{"formula": "δ-WN(11-20)", "sg": "P-6m2", "case": "5.7 Å film", "xc": "PBE", "nearest-neighbor distance averaged over all atoms [Å]": 2.107, "film thickness measured between the outermost atomic centers [Å]": 4.134, "minimum atomic pair distance r_min [Å]": 2.087}
{"formula": "PtPdTe4", "sg": "P21/c", "case": "neutral antisite Pd on the Pt sublattice, 24-atom cell", "xc": "PBEsol", "average outward breathing displacement of the defect's nearest neighbours [Å]": 0.008, "max. displacement of host atoms [Å]": 0.022}